Relaxed structures from a DFT study of Hf(NEtMe)4 adsorbed on hydroxylated rutile SnO2(110), with 4.7 terminal OH and 4.7 bridging OH per nm²

They can include metastable forms and reference structures, such as a clean host or a free molecule. Learned potentials proposed many of the starting structures, and made any amorphous part.

A slab (C12H64HfN4O144Sn64), relaxed in r2SCAN+rVV10 with the first 120 atoms held:
289
Lattice="14.4465 0 0 -6.2327 11.8843 0 0 0 39" pbc="T T F"
H 0.838 0.036 5
H 3.671 1.522 5
H 6.503 3.007 5
H 9.336 4.493 5
H -2.278 5.978 5
H 0.554 7.464 5
H 3.387 8.949 5
H 6.22 10.435 5
O 3.061 0.913 5.441
O 5.893 2.398 5.441
O 8.726 3.884 5.441
O 11.559 5.369 5.441
O -0.056 6.855 5.441
O 2.777 8.341 5.441
O 5.61 9.826 5.441
O 8.442 11.312 5.441
H 6.735 0.909 5.69
H 9.567 2.395 5.69
H 12.4 3.88 5.69
H 0.786 5.366 5.69
H 3.618 6.851 5.69
H 6.451 8.337 5.69
H 9.283 9.822 5.69
H -2.331 11.308 5.69
O 7.166 0.102 6.104
O 9.998 1.588 6.104
O 12.831 3.073 6.104
O 1.217 4.559 6.104
O 4.049 6.045 6.104
O 6.882 7.53 6.104
O 9.714 9.016 6.104
O -1.9 10.501 6.104
O 12.438 0.378 7.237
O 0.824 1.863 7.237
O 3.657 3.349 7.237
O 6.489 4.834 7.237
O 9.322 6.32 7.237
O -2.292 7.805 7.237
O 0.54 9.291 7.237
O 3.373 10.776 7.237
Sn 2.862 1.425 7.388
Sn 5.695 2.911 7.388
Sn 8.527 4.396 7.388
Sn 11.36 5.882 7.388
Sn -0.254 7.367 7.388
Sn 2.579 8.853 7.388
Sn 5.411 10.338 7.388
Sn -6.203 11.824 7.388
Sn 8.659 0.7 7.462
Sn 11.492 2.186 7.462
Sn -0.122 3.671 7.462
Sn 2.71 5.157 7.462
Sn 5.543 6.643 7.462
Sn 8.376 8.128 7.462
Sn -3.239 9.614 7.462
Sn -0.406 11.099 7.462
O 4.888 1.021 7.633
O 7.72 2.507 7.633
O 10.553 3.992 7.633
O -1.061 5.478 7.633
O 1.771 6.963 7.633
O 4.604 8.449 7.633
O 7.436 9.934 7.633
O -4.178 11.42 7.633
O 10.134 1.334 8.742
O 12.967 2.819 8.742
O 1.353 4.305 8.742
O 4.185 5.79 8.742
O 7.018 7.276 8.742
O -4.596 8.761 8.742
O -1.764 10.247 8.742
O 1.069 11.732 8.742
O -0.041 0.077 9.446
O 2.792 1.563 9.446
O 5.624 3.049 9.446
O 8.457 4.534 9.446
O -3.157 6.02 9.446
O -0.325 7.505 9.446
O 2.508 8.991 9.446
O 5.34 10.476 9.446
O 5.207 0.401 10.71
Sn 1.419 0.737 10.744
O 8.039 1.887 10.71
Sn 4.252 2.223 10.744
O 10.872 3.372 10.71
Sn 7.084 3.708 10.744
O -0.742 4.858 10.71
Sn 9.917 5.194 10.744
O 2.09 6.343 10.71
Sn -1.697 6.679 10.744
O 4.923 7.829 10.71
Sn 1.135 8.165 10.744
O 7.755 9.314 10.71
Sn 3.968 9.65 10.744
O -3.859 10.8 10.71
Sn 6.8 11.136 10.744
Sn 10.062 1.473 10.799
Sn -1.552 2.958 10.799
Sn 1.28 4.444 10.799
Sn 4.113 5.929 10.799
Sn 6.946 7.415 10.799
Sn -4.668 8.9 10.799
Sn -1.836 10.386 10.799
Sn 0.997 11.871 10.799
O 12.08 1.068 10.854
O 0.466 2.554 10.854
O 3.299 4.039 10.854
O 6.131 5.525 10.854
O 8.964 7.01 10.854
O -2.65 8.496 10.854
O 0.182 9.981 10.854
O 3.015 11.467 10.854
O 2.861 1.431 12.051
O 5.694 2.916 12.051
O 8.526 4.402 12.051
O -3.088 5.887 12.051
O -0.255 7.373 12.051
O 2.577 8.858 12.051
O 5.41 10.344 12.051
O -6.204 11.829 12.051
O 12.85 3.031 12.846
O 1.235 4.525 12.842
O 4.068 6.012 12.842
O 6.906 7.5 12.842
O -4.709 8.977 12.843
O -1.867 10.46 12.845
O 7.197 0.057 12.85
O 10.024 1.541 12.852
O 12.417 0.428 14.05
O 3.632 3.398 14.029
O 6.469 4.888 14.023
O -2.315 7.854 14.042
O 3.352 10.823 14.047
Sn -0.009 0.026 14.094
Sn 2.829 1.509 14.104
O 0.809 1.914 14.05
Sn 5.656 2.992 14.091
Sn -0.153 3.728 14.145
Sn 8.479 4.473 14.105
Sn 2.682 5.212 14.149
Sn 11.315 5.963 14.095
O 9.296 6.366 14.054
Sn 5.516 6.698 14.145
Sn -0.297 7.448 14.095
Sn 2.539 8.933 14.095
O 0.52 9.339 14.051
Sn -3.264 9.673 14.141
Sn 5.37 10.421 14.094
Sn 8.629 0.754 14.165
O 4.846 1.087 14.172
Sn 11.457 2.241 14.161
O 7.682 2.574 14.174
O 10.505 4.064 14.191
O -1.11 5.55 14.185
O 1.726 7.036 14.19
Sn 8.349 8.188 14.15
O 4.562 8.522 14.187
O 7.395 10.011 14.189
Sn -0.423 11.161 14.16
O -4.218 11.494 14.188
O -1.521 2.898 15.449
O 1.3 4.394 15.442
O 4.142 5.877 15.444
O 6.974 7.367 15.441
O -4.633 8.851 15.448
O -1.807 10.334 15.443
O 10.081 1.414 15.471
O 1.026 11.827 15.482
O 5.599 3.112 16.112
O -0.068 0.16 16.15
O 2.789 1.637 16.168
O 8.391 4.574 16.169
O 11.24 6.102 16.151
O -0.374 7.582 16.151
O 2.467 9.079 16.152
O 5.296 10.566 16.15
O 10.827 3.439 17.238
O 5.187 0.459 17.323
O -0.789 4.926 17.264
O 2.048 6.42 17.267
O 4.875 7.899 17.266
O 7.721 9.384 17.257
O -3.892 10.87 17.284
Sn 1.406 0.804 17.425
O 7.997 1.924 17.394
Sn 9.874 5.239 17.418
Sn -1.732 6.728 17.429
Sn 1.108 8.214 17.421
Sn 3.946 9.701 17.424
Sn 6.786 11.191 17.42
Sn 10.028 1.551 17.533
Sn 4.265 2.305 17.466
Sn 12.851 3.036 17.503
Sn 7.013 3.746 17.482
Sn 1.234 4.528 17.496
Sn 4.079 5.997 17.502
Sn 6.906 7.499 17.493
Sn -4.704 8.977 17.505
Sn -1.872 10.458 17.483
Sn 7.186 0.064 17.573
O 3.246 4.099 17.631
O 6.116 5.604 17.644
O 8.942 7.057 17.649
O 0.165 10.014 17.647
O 12.065 1.105 17.659
O 0.442 2.603 17.658
O -2.666 8.542 17.667
O 2.993 11.506 17.723
O 5.666 2.961 18.733
O 2.874 1.395 18.802
O 8.558 4.372 18.801
O 11.374 5.841 18.784
O -0.233 7.323 18.787
O 2.61 8.804 18.79
O 5.467 10.272 18.768
O -6.17 11.79 18.785
H 3.3 0.586 19.194
H 9.013 3.569 19.195
H -2.637 5.03 19.188
H 0.2 6.514 19.196
H 3.043 7.99 19.189
H 5.902 9.458 19.173
H -5.74 10.983 19.195
O -2.015 10.963 19.45
O 9.941 2.154 19.467
O -1.827 3.532 19.453
O 1.037 5.029 19.458
O 3.871 6.501 19.463
O 6.704 8 19.457
O -4.909 9.472 19.46
O 6.881 0.13 19.667
H -0.205 11.528 19.731
H 11.909 2.972 19.809
H 0.413 4.426 19.886
H 3.216 5.913 19.869
H 6.065 7.4 19.866
H 8.905 8.869 19.878
H -2.549 10.323 19.94
H 9.555 1.524 20.117
H 3.01 10.822 20.246
H 6.012 2.364 20.289
H 4.581 11.522 20.564
H -0.452 9.1 20.692
H 1.223 9.616 20.693
H 5.925 4.39 20.821
H 3.863 2.739 21.024
C 3.658 11.185 21.048
H 4.303 1.031 21.189
H 8.34 3.564 21.245
N 5.937 2.359 21.331
C 0.368 9.422 21.342
H 4.441 9.21 21.431
C 4.511 2.038 21.56
N 9.24 0.451 21.681
C 6.232 3.781 21.678
Hf 7.194 0.507 21.874
H 11.006 1.587 21.889
H -2.341 9.113 21.887
C 7.693 4.002 22.008
H 7.918 5.069 22.043
H 0.629 8.572 21.991
C 3.975 10.026 21.989
H -2.787 10.825 22.024
N 0.034 10.595 22.136
C 10.177 1.208 22.502
H 5.601 4.074 22.519
H 3.063 9.64 22.451
H 4.283 2.072 22.625
C -2.37 9.971 22.562
H 4.666 10.319 22.782
H 9.681 2.061 22.964
H 7.948 3.556 22.97
C -0.991 10.302 23.13
H 10.613 0.602 23.305
H -3.057 9.721 23.373
N 7.068 1.11 23.84
H -0.659 9.454 23.753
H -1.081 11.166 23.793
H 5.809 2.78 23.978
H 2.28 11.494 24.068
C 6.356 2.094 24.619
C 7.973 0.331 24.694
H 8.739 1.005 25.112
H 7.044 2.696 25.235
H 5.626 1.646 25.307
H 0.336 10.754 25.486
C 1.089 11.454 25.846
H 1.852 10.886 26.382
H 6.852 0.243 26.564

A slab (C12H64HfN4O144Sn64), relaxed in r2SCAN+rVV10 with the first 120 atoms held:
289
Lattice="14.4465 0 0 -6.2327 11.8843 0 0 0 39" pbc="T T F"
H 0.838 0.036 5
H 3.671 1.522 5
H 6.503 3.007 5
H 9.336 4.493 5
H -2.278 5.978 5
H 0.554 7.464 5
H 3.387 8.949 5
H 6.22 10.435 5
O 3.061 0.913 5.441
O 5.893 2.398 5.441
O 8.726 3.884 5.441
O 11.559 5.369 5.441
O -0.056 6.855 5.441
O 2.777 8.341 5.441
O 5.61 9.826 5.441
O 8.442 11.312 5.441
H 6.735 0.909 5.69
H 9.567 2.395 5.69
H 12.4 3.88 5.69
H 0.786 5.366 5.69
H 3.618 6.851 5.69
H 6.451 8.337 5.69
H 9.283 9.822 5.69
H -2.331 11.308 5.69
O 7.166 0.102 6.104
O 9.998 1.588 6.104
O 12.831 3.073 6.104
O 1.217 4.559 6.104
O 4.049 6.045 6.104
O 6.882 7.53 6.104
O 9.714 9.016 6.104
O -1.9 10.501 6.104
O 12.438 0.378 7.237
O 0.824 1.863 7.237
O 3.657 3.349 7.237
O 6.489 4.834 7.237
O 9.322 6.32 7.237
O -2.292 7.805 7.237
O 0.54 9.291 7.237
O 3.373 10.776 7.237
Sn 2.862 1.425 7.388
Sn 5.695 2.911 7.388
Sn 8.527 4.396 7.388
Sn 11.36 5.882 7.388
Sn -0.254 7.367 7.388
Sn 2.579 8.853 7.388
Sn 5.411 10.338 7.388
Sn -6.203 11.824 7.388
Sn 8.659 0.7 7.462
Sn 11.492 2.186 7.462
Sn -0.122 3.671 7.462
Sn 2.71 5.157 7.462
Sn 5.543 6.643 7.462
Sn 8.376 8.128 7.462
Sn -3.239 9.614 7.462
Sn -0.406 11.099 7.462
O 4.888 1.021 7.633
O 7.72 2.507 7.633
O 10.553 3.992 7.633
O -1.061 5.478 7.633
O 1.771 6.963 7.633
O 4.604 8.449 7.633
O 7.436 9.934 7.633
O -4.178 11.42 7.633
O 10.134 1.334 8.742
O 12.967 2.819 8.742
O 1.353 4.305 8.742
O 4.185 5.79 8.742
O 7.018 7.276 8.742
O -4.596 8.761 8.742
O -1.764 10.247 8.742
O 1.069 11.732 8.742
O -0.041 0.077 9.446
O 2.792 1.563 9.446
O 5.624 3.049 9.446
O 8.457 4.534 9.446
O -3.157 6.02 9.446
O -0.325 7.505 9.446
O 2.508 8.991 9.446
O 5.34 10.476 9.446
O 5.207 0.401 10.71
Sn 1.419 0.737 10.744
O 8.039 1.887 10.71
Sn 4.252 2.223 10.744
O 10.872 3.372 10.71
Sn 7.084 3.708 10.744
O -0.742 4.858 10.71
Sn 9.917 5.194 10.744
O 2.09 6.343 10.71
Sn -1.697 6.679 10.744
O 4.923 7.829 10.71
Sn 1.135 8.165 10.744
O 7.755 9.314 10.71
Sn 3.968 9.65 10.744
O -3.859 10.8 10.71
Sn 6.8 11.136 10.744
Sn 10.062 1.473 10.799
Sn -1.552 2.958 10.799
Sn 1.28 4.444 10.799
Sn 4.113 5.929 10.799
Sn 6.946 7.415 10.799
Sn -4.668 8.9 10.799
Sn -1.836 10.386 10.799
Sn 0.997 11.871 10.799
O 12.08 1.068 10.854
O 0.466 2.554 10.854
O 3.299 4.039 10.854
O 6.131 5.525 10.854
O 8.964 7.01 10.854
O -2.65 8.496 10.854
O 0.182 9.981 10.854
O 3.015 11.467 10.854
O 2.861 1.431 12.051
O 5.694 2.916 12.051
O 8.526 4.402 12.051
O -3.088 5.887 12.051
O -0.255 7.373 12.051
O 2.577 8.858 12.051
O 5.41 10.344 12.051
O -6.204 11.829 12.051
O 12.85 3.03 12.847
O 1.235 4.524 12.842
O 4.069 6.011 12.842
O 6.906 7.499 12.842
O -4.708 8.977 12.844
O -1.867 10.458 12.846
O 7.197 0.056 12.851
O 10.025 1.54 12.852
O 3.631 3.397 14.028
O 6.47 4.887 14.024
O -2.315 7.853 14.043
O 3.352 10.823 14.048
Sn -0.008 0.024 14.095
O 12.418 0.427 14.05
Sn 2.829 1.508 14.106
O 0.809 1.912 14.052
Sn 5.656 2.99 14.089
Sn -0.153 3.727 14.146
Sn 8.48 4.473 14.104
Sn 2.682 5.21 14.148
Sn 11.315 5.962 14.095
O 9.297 6.365 14.054
Sn 5.517 6.697 14.145
Sn -0.296 7.447 14.095
Sn 8.35 8.187 14.15
Sn 2.539 8.932 14.094
O 0.521 9.338 14.052
Sn -3.263 9.672 14.144
Sn 5.371 10.42 14.093
Sn 8.63 0.753 14.165
O 4.846 1.085 14.171
Sn 11.457 2.24 14.161
O 7.683 2.573 14.173
O 10.506 4.062 14.19
O -1.109 5.548 14.185
O 1.727 7.035 14.188
O 4.562 8.521 14.187
O 7.395 10.01 14.188
Sn -0.424 11.159 14.162
O -4.218 11.493 14.189
O 1.301 4.392 15.442
O 4.142 5.874 15.443
O 6.975 7.366 15.44
O -4.633 8.85 15.449
O -1.807 10.334 15.448
O 10.081 1.414 15.472
O 12.925 2.897 15.451
O 1.026 11.828 15.482
O 5.599 3.105 16.109
O 2.468 9.076 16.15
O 5.299 10.565 16.149
O -0.067 0.158 16.152
O 2.791 1.634 16.171
O 8.395 4.572 16.167
O 11.241 6.097 16.151
O -0.373 7.579 16.151
O 10.826 3.435 17.25
O 5.186 0.454 17.331
O -0.788 4.923 17.264
O 2.049 6.417 17.265
O 4.877 7.896 17.263
O 7.721 9.383 17.256
O -3.889 10.867 17.291
Sn 1.408 0.8 17.428
O 8.001 1.923 17.398
Sn 9.874 5.238 17.42
Sn -1.731 6.725 17.428
Sn 1.11 8.211 17.42
Sn 3.948 9.698 17.419
Sn 6.787 11.189 17.422
Sn 10.029 1.547 17.537
Sn 4.268 2.301 17.47
Sn 12.853 3.033 17.506
Sn 7.014 3.745 17.472
Sn 1.236 4.526 17.497
Sn 4.08 5.994 17.501
Sn 6.907 7.497 17.492
Sn -4.704 8.974 17.506
Sn -1.871 10.453 17.493
Sn 7.187 0.062 17.569
O 3.248 4.095 17.632
O 6.117 5.602 17.639
O 8.943 7.054 17.647
O 0.167 10.01 17.646
O 12.065 1.103 17.664
O 0.444 2.599 17.659
O -2.667 8.537 17.666
O 2.995 11.504 17.716
O 5.673 2.963 18.726
O 2.877 1.39 18.807
O 8.553 4.375 18.8
O 11.375 5.839 18.785
O -0.232 7.319 18.785
O 2.613 8.802 18.785
O 5.463 10.273 18.77
O -6.17 11.787 18.787
H 3.3 0.583 19.204
H 9.005 3.577 19.2
H -2.636 5.028 19.189
H 0.2 6.51 19.194
H 3.047 7.99 19.186
H 5.898 9.459 19.175
H -5.74 10.979 19.197
O 9.942 2.148 19.479
O -1.817 3.533 19.456
O 1.038 5.03 19.457
O 3.871 6.498 19.461
O 6.707 8 19.455
O -4.917 9.463 19.461
O -2.007 10.941 19.467
O 6.897 0.12 19.66
H -0.172 11.491 19.736
H 11.931 2.967 19.823
H 0.415 4.426 19.887
H 3.216 5.91 19.865
H 6.066 7.403 19.868
H 8.89 8.863 19.871
H -2.536 10.292 19.95
H 9.561 1.526 20.13
H 3.139 10.946 20.153
H 6.169 2.384 20.269
H 4.663 11.684 20.631
H 0.006 8.901 20.712
H 6.272 4.426 20.76
H 1.539 9.756 20.811
H 4.084 3.012 20.957
C 3.727 11.261 21.014
H 4.333 1.269 21.116
N 6.094 2.412 21.307
H 8.607 3.415 21.257
C 0.686 9.42 21.402
C 4.637 2.243 21.504
C 6.509 3.808 21.632
H 3.986 10.363 21.59
N 9.225 0.366 21.795
Hf 7.174 0.448 21.88
C 7.975 3.912 21.995
H 8.282 4.958 22.033
H 1.059 8.676 22.124
N 0.017 10.526 22.072
H 10.82 1.684 22.168
H -1.606 9.244 22.302
H 5.888 4.17 22.454
H -2.596 11.489 22.486
H 4.39 2.291 22.564
C 10.113 1.057 22.736
C -1.072 10.012 22.885
H 8.169 3.454 22.964
H 5.419 11.437 23.103
H 9.507 1.73 23.344
C -2.073 11.056 23.34
C 10.91 0.134 23.653
N 6.954 1.034 23.843
H -0.666 9.48 23.763
H 5.981 2.864 23.921
H -1.586 11.862 23.89
H -2.82 10.599 23.991
H 1.513 10.983 24.157
H 4.019 11.322 24.176
H 11.443 0.726 24.399
C 6.352 2.107 24.608
C 1.181 11.854 24.731
H 5.469 1.726 25.156
H 8.201 3.119 25.151
H 8.258 0.283 25.358
H 0.372 11.516 25.399
C 7.276 2.782 25.623
H 6.78 3.651 26.058
H 7.541 2.112 26.441

A slab (C12H64HfN4O144Sn64), relaxed in r2SCAN+rVV10 with the first 120 atoms held:
289
Lattice="14.4465 0 0 -6.2327 11.8843 0 0 0 39" pbc="T T F"
H 0.838 0.036 5
H 3.671 1.522 5
H 6.503 3.007 5
H 9.336 4.493 5
H -2.278 5.978 5
H 0.554 7.464 5
H 3.387 8.949 5
H 6.22 10.435 5
O 3.061 0.913 5.441
O 5.893 2.398 5.441
O 8.726 3.884 5.441
O 11.559 5.369 5.441
O -0.056 6.855 5.441
O 2.777 8.341 5.441
O 5.61 9.826 5.441
O 8.442 11.312 5.441
H 6.735 0.909 5.69
H 9.567 2.395 5.69
H 12.4 3.88 5.69
H 0.786 5.366 5.69
H 3.618 6.851 5.69
H 6.451 8.337 5.69
H 9.283 9.822 5.69
H -2.331 11.308 5.69
O 7.166 0.102 6.104
O 9.998 1.588 6.104
O 12.831 3.073 6.104
O 1.217 4.559 6.104
O 4.049 6.045 6.104
O 6.882 7.53 6.104
O 9.714 9.016 6.104
O -1.9 10.501 6.104
O 12.438 0.378 7.237
O 0.824 1.863 7.237
O 3.657 3.349 7.237
O 6.489 4.834 7.237
O 9.322 6.32 7.237
O -2.292 7.805 7.237
O 0.54 9.291 7.237
O 3.373 10.776 7.237
Sn 2.862 1.425 7.388
Sn 5.695 2.911 7.388
Sn 8.527 4.396 7.388
Sn 11.36 5.882 7.388
Sn -0.254 7.367 7.388
Sn 2.579 8.853 7.388
Sn 5.411 10.338 7.388
Sn -6.203 11.824 7.388
Sn 8.659 0.7 7.462
Sn 11.492 2.186 7.462
Sn -0.122 3.671 7.462
Sn 2.71 5.157 7.462
Sn 5.543 6.643 7.462
Sn 8.376 8.128 7.462
Sn -3.239 9.614 7.462
Sn -0.406 11.099 7.462
O 4.888 1.021 7.633
O 7.72 2.507 7.633
O 10.553 3.992 7.633
O -1.061 5.478 7.633
O 1.771 6.963 7.633
O 4.604 8.449 7.633
O 7.436 9.934 7.633
O -4.178 11.42 7.633
O 10.134 1.334 8.742
O 12.967 2.819 8.742
O 1.353 4.305 8.742
O 4.185 5.79 8.742
O 7.018 7.276 8.742
O -4.596 8.761 8.742
O -1.764 10.247 8.742
O 1.069 11.732 8.742
O -0.041 0.077 9.446
O 2.792 1.563 9.446
O 5.624 3.049 9.446
O 8.457 4.534 9.446
O -3.157 6.02 9.446
O -0.325 7.505 9.446
O 2.508 8.991 9.446
O 5.34 10.476 9.446
O 5.207 0.401 10.71
Sn 1.419 0.737 10.744
O 8.039 1.887 10.71
Sn 4.252 2.223 10.744
O 10.872 3.372 10.71
Sn 7.084 3.708 10.744
O -0.742 4.858 10.71
Sn 9.917 5.194 10.744
O 2.09 6.343 10.71
Sn -1.697 6.679 10.744
O 4.923 7.829 10.71
Sn 1.135 8.165 10.744
O 7.755 9.314 10.71
Sn 3.968 9.65 10.744
O -3.859 10.8 10.71
Sn 6.8 11.136 10.744
Sn 10.062 1.473 10.799
Sn -1.552 2.958 10.799
Sn 1.28 4.444 10.799
Sn 4.113 5.929 10.799
Sn 6.946 7.415 10.799
Sn -4.668 8.9 10.799
Sn -1.836 10.386 10.799
Sn 0.997 11.871 10.799
O 12.08 1.068 10.854
O 0.466 2.554 10.854
O 3.299 4.039 10.854
O 6.131 5.525 10.854
O 8.964 7.01 10.854
O -2.65 8.496 10.854
O 0.182 9.981 10.854
O 3.015 11.467 10.854
O 2.861 1.431 12.051
O 5.694 2.916 12.051
O 8.526 4.402 12.051
O -3.088 5.887 12.051
O -0.255 7.373 12.051
O 2.577 8.858 12.051
O 5.41 10.344 12.051
O -6.204 11.829 12.051
O 7.185 0.067 12.844
O 10.024 1.556 12.844
O 12.854 3.033 12.845
O 1.251 4.516 12.847
O 9.733 8.973 12.846
O -1.879 10.469 12.843
O 4.081 5.997 12.852
O 6.907 7.482 12.854
O 0.802 1.909 14.047
O 0.514 9.34 14.034
O 3.354 10.829 14.026
Sn 14.432 0.02 14.097
O 12.414 0.421 14.063
Sn 8.633 0.755 14.145
Sn 2.82 1.504 14.092
Sn 5.656 2.991 14.095
O 3.637 3.396 14.056
Sn -0.147 3.73 14.139
Sn 8.487 4.477 14.093
O 6.469 4.882 14.051
Sn -3.124 5.967 14.093
O 9.301 6.369 14.055
Sn -0.286 7.449 14.104
O -2.306 7.855 14.052
Sn 2.539 8.933 14.092
Sn -3.268 9.669 14.138
Sn 5.363 10.412 14.104
O 4.843 1.092 14.191
Sn 11.466 2.244 14.152
O 7.678 2.578 14.185
O 10.512 4.069 14.193
Sn 2.695 5.219 14.164
O -1.102 5.55 14.191
Sn 5.511 6.695 14.169
O 1.73 7.029 14.174
Sn 8.34 8.182 14.157
O 4.565 8.515 14.173
O 7.391 10.006 14.196
Sn -0.434 11.154 14.152
O -4.227 11.489 14.192
O 10.09 1.424 15.444
O 1.308 4.389 15.444
O -4.631 8.836 15.445
O -1.823 10.336 15.445
O 1.026 11.819 15.447
O -1.514 2.906 15.45
O 4.142 5.888 15.489
O 6.962 7.37 15.474
O 8.413 4.616 16.15
O 2.483 9.052 16.114
O 14.358 0.158 16.162
O 2.745 1.629 16.15
O 5.588 3.132 16.152
O -3.183 6.106 16.153
O -0.326 7.578 16.171
O 5.278 10.501 16.169
O 5.163 0.475 17.264
O 7.992 1.958 17.274
O 10.839 3.44 17.257
O -0.775 4.922 17.286
O 2.072 6.399 17.325
O 7.741 9.398 17.259
O -3.914 10.859 17.304
Sn 1.388 0.787 17.428
Sn 4.227 2.271 17.416
Sn 7.061 3.761 17.43
Sn 9.902 5.243 17.415
Sn -1.703 6.739 17.425
O 4.881 7.864 17.413
Sn 6.75 11.177 17.416
Sn 7.196 0.054 17.505
Sn 10.021 1.556 17.495
Sn -1.587 3.03 17.507
Sn 1.246 4.514 17.48
Sn 6.907 7.492 17.532
Sn 1.151 8.244 17.471
Sn 9.742 8.961 17.491
Sn 3.893 9.685 17.487
Sn -1.878 10.47 17.496
O 12.058 1.111 17.648
O 3.279 4.065 17.641
Sn 4.071 6.002 17.587
O 0.13 10.039 17.633
O 3 11.545 17.646
O 0.452 2.596 17.673
O 6.109 5.563 17.712
O 8.945 7.038 17.651
O -2.667 8.541 17.682
O 2.548 8.9 18.738
O 2.884 1.379 18.785
O 5.72 2.858 18.789
O 8.583 4.34 18.774
O -3.057 5.854 18.791
O -0.241 7.333 18.81
O 5.441 10.312 18.803
O 8.24 11.813 18.803
H 3.327 0.577 19.193
H 6.154 2.045 19.191
H 9.017 3.529 19.181
H -2.628 5.044 19.199
H 0.189 6.524 19.199
H 5.887 9.493 19.184
H 8.634 11.067 19.299
O 1.101 5.024 19.446
O 6.984 0.559 19.464
O 9.833 2.061 19.459
O -1.802 3.527 19.461
O 6.733 8.05 19.469
O 9.484 9.291 19.488
O -2.048 10.992 19.462
H 2.88 5.571 19.724
O 3.747 6.036 19.678
H 7.611 8.365 19.743
H 9.202 1.459 19.879
H 12.001 2.93 19.87
H 0.582 4.379 19.945
H -2.671 10.401 19.903
H 0.097 11.855 19.869
H -4.474 8.658 20.023
H 5.972 4.796 20.301
H 2.958 8.258 20.302
H 7.518 5.565 20.566
H 2.553 3.05 20.715
H 4.224 3.573 20.732
H 3.111 10.297 20.762
H 0.868 8.845 21.03
H 7.601 3.141 21.145
C 6.671 5.099 21.085
H 1.152 7.114 21.267
N 2.9 8.293 21.341
H 5.409 9.158 21.253
C 3.358 3.396 21.372
C 1.454 8.113 21.593
C 3.346 9.685 21.64
H 0.623 3.13 21.831
C 7.14 3.853 21.834
H 0.171 4.843 21.935
N 6.032 6.088 21.934
Hf 4.026 6.35 21.898
H 5.186 10.77 21.925
H 7.651 7.429 21.991
C 4.824 9.742 21.969
H 3.609 2.568 22.054
N 3.004 4.593 22.117
H 6.293 3.357 22.315
C 0.581 3.998 22.493
H 2.749 10.076 22.466
H 7.876 4.095 22.603
C 6.99 6.875 22.677
H 1.243 8.212 22.658
H 5.019 9.344 22.965
C 1.947 4.343 23.085
H -0.123 3.758 23.293
H 7.63 6.253 23.317
H 6.485 7.598 23.318
H 1.843 5.232 23.712
H 2.256 3.519 23.75
N 3.859 6.939 23.882
H 2.899 8.804 23.933
H 4.974 5.202 24.224
C 3.284 8.045 24.608
C 4.581 6.047 24.797
H 5.461 6.58 25.198
H 2.454 7.742 25.261
H 4.032 8.532 25.256
H 2.873 4.997 25.653
C 3.777 5.51 25.98
H 4.388 4.795 26.537
H 3.49 6.302 26.673
